Calculated properties

| Crystal | Symmetry | Method | Remark | Result |
|---|---|---|---|---|
| VCl2 | C2/m | rev-vdW-DF2 | not checked against measurements; open d shells are described poorly without a U | ΔfH at T = 298 K, harmonic, referenced to V(s) + Cl2(g) at p(Cl2) = 1 bar -1.323 eV atom⁻¹ |
| tetragonal Si3 V5 | I4/mcm, #140 | RPBE//rev-vdW-DF2 | - | heat of formation at 298 K from harmonic phonons -0.570 eV atom⁻¹ |
| rhombohedral AlF3 | - | optB88-vdW//rev-vdW-DF2 | not checked against measurements | ΔfH at T = 298 K, harmonic, referenced to Al(s) + F2(g) at p(F2) = 1 bar -3.767 eV atom⁻¹ |
| orthorhombic Nb1 Zn16 | Cmcm, #63 | optB88-vdW//rev-vdW-DF2 | not checked against measurements | heat of formation at 298 K from harmonic phonons -0.032 eV atom⁻¹ |
| CdI2-type VI2 | - | optB88-vdW//rev-vdW-DF2 | not checked against measurements; open d shells are described poorly without a U | ΔfH at T = 298 K, harmonic, referenced to V(s) + I2(g) at p(I2) = 1 bar -0.813 eV atom⁻¹ |
| AlB2-type HfB2 | P6/mmm, #191 | RPBE//rev-vdW-DF2 | not checked against measurements | heat of formation at 298 K from harmonic phonons -0.989 eV atom⁻¹ |
| triclinic Br4 Mo1 O1 | P-1, #2 | RPBE//rev-vdW-DF2 | not checked against measurements; has imaginary modes | ΔHf(298 K), harmonic, vs. Mo(s), O2(g, 1 bar) and Br2(g, 1 bar) -0.744 eV atom⁻¹ |
| orthorhombic F2 O2 W1 | Cmcm, #63 | RPBE//rev-vdW-DF2 | not checked against measurements; has imaginary modes | ΔHf(298 K), harmonic, vs. W(s), O2(g, 1 bar) and F2(g, 1 bar) -2.300 eV atom⁻¹ |